Simulation summary

At the r2SCAN+U level, Cu2Mn3Ti(PO4)6 (P1) shows a formation energy of -2.23 eV per atom.
At the r²SCAN level, NdCoSi2 (Cmcm) shows a states at the Fermi level of 0.47 per eV per atom.
According to r2SCAN+rVV10, La6Ge3SeS2 (C2/m) has a colour CIELAB (L*) of 62, a colour CIELAB (a*) of 4, a colour CIELAB (b*) of -4 and a colour CIELAB (C*) of 6.
At the r2SCAN+rVV10 level, TlCu2TeCl8 (P-1) shows a hole mass (along [11−1]) of 0.54 m_e, a hole mass (at 18° from [1−11]) of 7.5 m_e and a hole mass (at 14° from [011]) of 17 m_e.
At the r2SCAN+U level, Mg2MnNbO6 (P1) shows a nearest neighbours (Mn–O) of 1.90 Å, a nearest neighbours (Nb–O) of 1.90 Å and a nearest neighbours (Mg–O) of 2.00 Å.
At the r²SCAN level, SrPt3Cu2 (P6/mmm) shows a resistivity times mean free path along worst axis of 18.9 ×10⁻¹⁶ Ω m².
According to r2SCAN+rVV10, La4GeTeS2 (P2/m) has a nearest neighbours (La–S) of 2.95 Å, a nearest neighbours (La–Ge) of 3.05 Å and a nearest neighbours (La–Te) of 3.17 Å.
According to r²SCAN, Pd7Pt2 (P-31m) has a log moment slope with log volume of 2.67 and a hydrostatic bulk modulus of 199 GPa.
According to r²SCAN, Sm3BiO7 (Cmcm) has a distance to the next valence band of 0.00 eV.
According to r2SCAN+rVV10, RbNaMg2Br6 (C2/c) has a nearest neighbours (Mg–Br) of 2.44 Å, a nearest neighbours (Na–Br) of 2.84 Å and a nearest neighbours (Rb–Br) of 3.30 Å.
According to r²SCAN, Sc3IrGaAl2Ge2 (Amm2) has a bulk modulus of 115 GPa.
At the r2SCAN+rVV10 level, Ba2Sc2Ge2O (I4/mmm) shows a field gradient Vzz (O) of -0.67 ×10²¹ V/m², a field gradient's asymmetry (O) of 0.00, a quadrupole coupling size (O) of 0.418 MHz and a highest NQR line (O) of 0.125 MHz.
According to r²SCAN, Sc4CoRh2Pd (R-3m) has a nearest neighbours (Sc–Co) of 2.74 Å, a nearest neighbours (Sc–Rh) of 2.74 Å and a nearest neighbours (Sc–Pd) of 2.81 Å.
According to r2SCAN shifted to the HSE06 gap, RbBa2AcF8 (I-4m2) has a refractive index at long wavelengths of 1.49, an electronic permittivity of 2.23, a refractive index at 589 nm of 1.50, a birefringence at long wavelengths of 0.000, a birefringence at 589 nm of 0.000 and a Abbe number of 95.
At the r²SCAN level, NaPdH2 (P4/mmm) shows a unscreened plasma energy of free electrons of 5.91 eV, a least unscreened plasma energy over polarisations of 3.76 eV, a lowest plasmon of 5.12 eV, an interband onset of 1.42 eV, a plasmonic quality −ε1/ε2 at 633 nm of 0.27 and a sunlight absorbed by an opaque piece of 37 %.
According to r2SCAN+rVV10 shifted to the HSE06 gap, C6H11Cl3O2 (P21) has a refractive index at long wavelengths of 1.64, an electronic permittivity of 2.69, a refractive index at 589 nm of 1.65, a birefringence at long wavelengths of 0.034, a birefringence at 589 nm of 0.035 and a Abbe number of 63.